Task: estimate the PBE0-D3(BJ)//ωB97X-D3(BJ) result for gaseous RuHCl2⁺ (triplet, cation of: dichlorohydridoruthenium).
Answer: electronic energy of the quintet relative to the triplet 0.19 eV

Q: What does HSE06 hybrid DFT give for Mg-Sn co-doped wurtzite AlN with 16.7% Mg and 16.7% Sn on the cation sites (zero stress, one Al32Mg8Sn8N48 special quasirandom structure (SQS)) (remark: not checked against measurements)?
A: The a is 3.208 angstrom and the unit-cell parameter c is 5.130 angstrom.

Task: estimate the DD-RSH-CAM result for a beryllium atom occupying a gallium lattice site (Be_Ga) in beta-Ga2O3 (space group C2/m, monoclinic) (4i Wyckoff site, 4 O neighbours, mean distance 1.85 Å) (remark: this method missed its lab check on levels).
Answer: emission bandwidth at 300 K for electron capture by a center of charge 0 0.83 eV

Q: What does ωB97M-V/SMD//B3LYP-D4 give for the aqueous cleavage of the Si-N bond of Si(OH)2-NH in the ring Si(OH)2NH(SiH2NH)2 (a cluster model of silicon nitride) by HF with H3O⁺ (associative reaction path, 1 M etchant as a preformed complex, 3 added explicit waters) (remark: this method missed its lab check; the change with temperature is unreliable; ωB97M-V's Si-N barriers are far below those from measured etch rates)?
A: The Gibbs energy of activation at 80 °C taken as the largest increase from the reactants or any preceding minimum is 31.5 kJ mol⁻¹ and the lg(k/s⁻¹) per bond from Eyring theory at 80 °C and c(preassociated etchant) = 1 mol/L is 8.2.

Task: estimate the RPBE//rev-vdW-DF2 result for the reaction Ru(EtCp)2* → Ru(EtCp)* + (EtCp)* on Al-terminated RuAl(100) (remark: this method puts whole depositions too far uphill).
Answer: reaction energy for separately adsorbed reactants and products -1.42 eV

Q: What does HSE06 hybrid DFT give for tetragonal (P42/nmc) ZrO2 with Ca on 6.25% of the cation sites and W on 6.25% of the cation sites (stress-free, one quasi-random Zr28Ca2W2O64 cell) (remark: not checked against measurements; the tetragonal cell is distorted, and is tetragonal only on average)?
A: The smallest pseudocubic lattice constant is 5.093 angstrom, the intermediate edge length of the pseudocubic cell is 5.097 angstrom and the longest pseudocubic lattice parameter is 5.260 angstrom.

Q: What does HSE06 hybrid DFT give for interstitial oxygen in amorphous indium gallium zinc oxide (In:Ga:Zn = 1:3:2) (at a site where it rests at charge 0 as a peroxide ion, with O bonded to Ga at 1.87 Å, Zn at 2.03 Å, and O bonded to Zn at 2.13 Å, In at 2.20 Å, Fermi level at the conduction band minimum, against ½O2) (remark: a learned potential made the glass; not checked against measurements, and a related check on crystals missed; one site in one model)?
A: The E_f (q = -2) is -1.25 eV.

Task: estimate the RPBE//rev-vdW-DF2 result for the reaction Rh(CH2CHCHCH2)Cp(g) + 1/2 CH3OH(g) → Rh(s) + CH2CHCHCH2(g) + 1/2 HCHO(g) + 5/2 C2H2(g) + 1/2 H2(g) (remark: this method missed its lab check, putting depositions too far uphill).
Answer: ZPE-uncorrected reaction energy (electronic energies only) 5.17 eV, reaction free energy at 200 °C with each gas at 1 bar 2.40 eV, reaction free energy at 300 °C with each gas at 1 bar 1.89 eV and reaction free energy at 400 °C with each gas at 1 bar 1.39 eV

Q: What does DFT (PBEsol) give for palladium diffusing interstitially in HfZrO4 (space group Pc, monoclinic) (an ordered alloy, path: the lowest for long-range travel along one line, charge 0) (remark: a rival form or path lies close; not checked against measurements)?
A: The minimum eigenvalue of ΔP_ij = P_ij(saddle) − ⟨P_ij(ground state)⟩, averaged over orientations, P being the elastic dipole tensor (positive for expansion) is -8.1 eV, the intermediate principal component of the activation elastic dipole, saddle point minus orientation-averaged ground state (positive if it expands the crystal) is 5.9 eV and the max. principal value of the migration dipole tensor, transition state minus orientational average of the ground state (> 0 for expansion) is 17.0 eV.

Task: estimate the r2SCAN meta-GGA result for a phosphorus atom occupying a dysprosium lattice site (P_Dy) in C-type Dy2O3 (Wyckoff 8a site, 6-fold coordinated by O, mean neighbour distance 2.28 Å).
Answer: Q_Bader(P), q = +2 3.85 e and Q_Bader(P), q = 0 2.25 e

Q: What does HSE06 ΔSCF on r2SCAN geometries give for the nearest metal to an H on metal at an O vacancy holding two H (charge 0) in amorphous indium gallium zinc oxide with an atomic ratio of In:Ga:Zn = 1:4:1 (remark: not checked against measurements; a learned potential made the glass)?
A: The ΔE_B(Ga 2p) relative to the Ga average in the defect-free film (mean of 4 sites where the atom is Ga) is -0.20 eV, the ΔE_B(Ga 2p) relative to the Ga average in the defect-free film (minimum of 4 Ga sites) is -0.57 eV, the Ga 2p binding energy minus its mean over Ga atoms in the defect-free film, highest of 4 sites where the atom in question is Ga is -0.01 eV and the site-to-site variation (1σ) in the Ga 2p core-level shift across the 4 sites where the atom in question is Ga is 0.25 eV.

Q: What does CCSD(T)//ωB97X-D3(BJ) give for the gas-phase ion-pair formation e⁻ + GeHMeCl → GeHCl⁻ + CH3⁺ + e⁻ (remark: not checked against measurements)?
A: The thermodynamic threshold (T = 0 K) is 10.28 eV.